Computed values

Compound	Case	Theory	Remark	Result
non-crystalline Ga-Zn oxide of metal composition Ga:Zn = 5:1	Ga atom (bonded to 4 O; 3.28 Å from the defect) at interstitial H (charge -1; as H on metal; nearest metals Ga at 1.5 Å, Zn at 2.0 Å, Ga at 3.0 Å, Ga at 3.3 Å and Ga at 3.3 Å)	HSE06 on r2SCAN geometries	such values missed their lab check; a learned potential made the glass; usually not the lowest form at this charge; includes a lasting rearrangement of the glass	⁷¹Ga quadrupole coupling C_Q (eQV_zz/h) 12.1 MHz
amorphous In-Ga oxide (In:Ga = 1:5)	Ga atom (bonded to 4 O at 1.80 to 1.93 Å), defect-free, quenched sample 4	r²SCAN	such values missed their lab check; a learned potential made the glass	⁷¹Ga quadrupole coupling C_Q (eQV_zz/h) 33.6 MHz; EFG asymmetry parameter η 0.55
amorphous InGaZnO_x (In/Ga/Zn molar ratio 1/4/1)	Ga atom (bonded to 5 O at 1.82 to 2.14 Å), pristine, quenched model 5	HSE06 on r2SCAN geometries	such values missed their lab check; a learned potential made the glass	⁷¹Ga quadrupole coupling C_Q (eQV_zz/h) -14.2 MHz
amorphous Ga-Zn oxide (Ga:Zn = 1:1)	Ga atom (bonded to 5 O; to 4 O without the defect; 2.78 Å from the defect) at interstitial H (charge +1; as a hydroxyl; nearest metals Zn at 2.2 Å, Zn at 2.5 Å, Ga at 2.7 Å, Zn at 2.7 Å and Ga at 2.8 Å)	HSE06 on r2SCAN geometries	such values missed their lab check; a learned potential made the glass; includes a lasting rearrangement of the glass	⁷¹Ga quadrupole coupling C_Q (eQV_zz/h) 11.3 MHz
amorphous In-Ga oxide (In:Ga = 1:2)	Ga atom (bonded to 4 O; 3.94 Å from the defect) at interstitial H (charge +1; as a hydroxyl; nearest metals Ga at 2.2 Å, Ga at 2.4 Å, Ga at 2.7 Å, Ga at 2.7 Å and Ga at 2.8 Å)	LAK on r2SCAN geometries	such values missed their lab check; a learned potential made the glass; includes a lasting rearrangement of the glass	⁷¹Ga quadrupole coupling C_Q (eQV_zz/h) 21.4 MHz
Ga2O3 (amorphous)	Ga atom (bonded to 5 O; 3.66 Å from the defect) at an O vacancy (charge +2; the missing O was bonded to 3 Ga; nearest metals Ga at 1.6 Å, Ga at 2.1 Å, Ga at 2.2 Å, Ga at 3.1 Å and Ga at 3.3 Å)	HSE06 on r2SCAN geometries	such values missed their lab check; a learned potential made the glass; includes a lasting rearrangement of the glass	⁷¹Ga quadrupole coupling C_Q (eQV_zz/h) 5.7 MHz